First-principles data

Bi₆CoO₈(SO₄)₂ (space group C2) | r2SCAN+U | principal component of the electric field gradient at the cobalt site 9.34 ×10²¹ V/m² | Co quadrupolar asymmetry parameter ηQ 0.26 | Co NQCC (absolute value) 94.8 MHz | highest pure quadrupole resonance frequency of cobalt 20.2 MHz | principal component of the electric field gradient at the sulfur site -2.19 ×10²¹ V/m² | S quadrupolar asymmetry parameter ηQ 0.88
ThWB₄ (space group Cmmm) | r²SCAN | principal component of the electric field gradient at the thorium site -11.1 ×10²¹ V/m² | Th quadrupolar asymmetry parameter ηQ 0.83 | Th NQCC (absolute value) 837 MHz | highest pure quadrupole resonance frequency of thorium 227 MHz | principal component of the electric field gradient at the tungsten site -6.88 ×10²¹ V/m² | W quadrupolar asymmetry parameter ηQ 0.74
SrCaMg₂Si₂ (space group P-3m1) | r²SCAN | principal component of the electric field gradient at the silicon site 0.92 ×10²¹ V/m² | Si quadrupolar asymmetry parameter ηQ 0.00
NiCu2Zn5 (space group I4/mmm) | r²SCAN | principal component of the electric field gradient at the nickel site 0.28 ×10²¹ V/m² | Ni quadrupolar asymmetry parameter ηQ 0.00 | Ni NQCC (absolute value) 1.09 MHz | highest pure quadrupole resonance frequency of nickel 0.547 MHz | principal component of the electric field gradient at the copper site 1.79 ×10²¹ V/m² | Cu quadrupolar asymmetry parameter ηQ 0.00
BaCaSi₄ (space group Pbam) | r²SCAN | principal component of the electric field gradient at the barium site -1.00 ×10²¹ V/m² | Ba quadrupolar asymmetry parameter ηQ 0.14 | Ba NQCC (absolute value) 5.70 MHz | highest pure quadrupole resonance frequency of barium 2.86 MHz | principal component of the electric field gradient at the calcium site -1.00 ×10²¹ V/m² | Ca quadrupolar asymmetry parameter ηQ 0.22
DyMnGa (space group P-62m) | r²SCAN | principal component of the electric field gradient at the manganese site 2.63 ×10²¹ V/m² | Mn quadrupolar asymmetry parameter ηQ 0.46 | Mn NQCC (absolute value) 21.0 MHz | highest pure quadrupole resonance frequency of manganese 6.06 MHz
CsPaMoO₆ (space group Imma) | r²SCAN | principal component of the electric field gradient at the cesium site 0.54 ×10²¹ V/m² | Cs quadrupolar asymmetry parameter ηQ 0.05 | Cs NQCC (absolute value) 0.045 MHz | highest pure quadrupole resonance frequency of cesium 0.010 MHz | principal component of the electric field gradient at the protactinium site -6.86 ×10²¹ V/m² | Pa quadrupolar asymmetry parameter ηQ 0.89
BaRhGa (space group P2₁3) | r²SCAN | principal component of the electric field gradient at the barium site -1.63 ×10²¹ V/m² | Ba quadrupolar asymmetry parameter ηQ 0.00 | Ba NQCC (absolute value) 9.31 MHz | highest pure quadrupole resonance frequency of barium 4.66 MHz | principal component of the electric field gradient at the rhodium site 5.84 ×10²¹ V/m² | Rh quadrupolar asymmetry parameter ηQ 0.00
Sc₄Ni₂PtZn (space group R-3m) | r²SCAN | principal component of the electric field gradient at the nickel site 0.09 ×10²¹ V/m² | Ni quadrupolar asymmetry parameter ηQ 0.00 | Ni NQCC (absolute value) 0.372 MHz | highest pure quadrupole resonance frequency of nickel 0.186 MHz | principal component of the electric field gradient at the zinc site -0.69 ×10²¹ V/m² | Zn quadrupolar asymmetry parameter ηQ 0.00
EuSi (space group Cmcm) | r²SCAN | principal component of the electric field gradient at the europium site -2.49 ×10²¹ V/m² | Eu quadrupolar asymmetry parameter ηQ 0.28 | Eu NQCC (absolute value) 54.4 MHz | highest pure quadrupole resonance frequency of europium 16.1 MHz | principal component of the electric field gradient at the silicon site -2.81 ×10²¹ V/m² | Si quadrupolar asymmetry parameter ηQ 0.93
C₁₅H₁₃FN₂O₃ (space group P-1) | r2SCAN+rVV10 | principal component of the electric field gradient at the fluorine site 27.1 ×10²¹ V/m² | F quadrupolar asymmetry parameter ηQ 0.19
Ba₂PbCeO₆ (space group R-3) | r²SCAN | principal component of the electric field gradient at the cerium site 3.91 ×10²¹ V/m² | Ce quadrupolar asymmetry parameter ηQ 0.00 | principal component of the electric field gradient at the oxygen site 6.09 ×10²¹ V/m² | O quadrupolar asymmetry parameter ηQ 0.17 | O NQCC (absolute value) 3.77 MHz | highest pure quadrupole resonance frequency of oxygen 1.12 MHz